DFT results

compound, symmetry, system, method, remark, result
tetragonal SbH4Br, P4/nmm, -, HSE06+D3, -, calculated band gap 4.40 eV
(100) monoclinic BaAg2SiSe2Te2 surface, C2, 7.3-Å-thick slab, HSE06, -, ionization potential 5.82 eV
(100) tetragonal intermetallic TiV3 surface, P4/nmm, 4.5-Å-thick slab, PBEsol, -, work function 3.70 eV
(100) tetragonal zirconium tantalum carbide ZrTaC2 surface, P4/nmm, 8.0-Å-thick slab, HSE06, doubtful: it includes the strain energy of another functional's geometry, surface energy 3.43 J/m²
rhombohedral intermetallic IrCo2AgAl4, R-3m, -, SevenNet-l3i5 (machine-learned potential), -, volume 13.3 Å³ per atom
rhombohedral Ga5AlN4P2, R3, "iron substitutional on gallium (next to 4 N), substituted fraction x = 1/10", HSE06, -, substitution energy 0.83 eV
zinc blende GaSb, -, "phosphorus substitutional on antimony, substituted fraction x = 1/16", PBEsol, -, lattice constant a 6.068 Å; mean distance from the doped site to its 4 nearest neighbours 2.414 Å; change in volume per atom -2.182 %
(100) monoclinic Ag2Ga2SSe3 surface, C2, 5.4-Å-thick slab, HISS, doubtful: it includes the strain energy of another functional's geometry, surface energy 0.72 J/m²
Ca2LaAl9, C2/m, "neutral La interstitial, 36-atom cell, from the pure elements", PET-OMat-S (machine-learned potential), -, formation energy 2.64 eV
W2V2S2Te5Se, Cm, -, HSE06+D3(BJ), doubtful: it includes the strain energy of another functional's geometry, formation energy -0.42 eV per atom
Zr3Fe2Cu, P4/mmm, -, EAM (force field), -, volume 15.8 Å³ per atom
WIr2Al, P4/mmm, -, r2SCAN, -, lattice constant a 2.839 Å; lattice constant c 7.015 Å; density 17.48 g/cm³; mean distance to the nearest neighbour 2.625 Å; shortest distance between two atoms 2.583 Å
Ga4AlAsP4, Imm2, -, PBEsol, -, volume 20.6 Å³ per atom
(11-20) trigonal rubidium potassium cadmium arsenide RbKCd2As2 surface, P-3m1, 6.8-Å-thick slab, PBEsol, -, electron affinity 3.51 eV
orthorhombic intermetallic MoIr2, Pnma, "platinum substitutional on iridium (site 2 of 2), substituted fraction x = 1/16", HSE06, -, substitution energy 0.26 eV
cubic intermetallic ScHfRhZn, F-43m, "neutral antisite hafnium on the zinc sublattice, 32-atom supercell, elemental reference states", PET-OMAD-S (machine-learned potential), -, formation energy 1.63 eV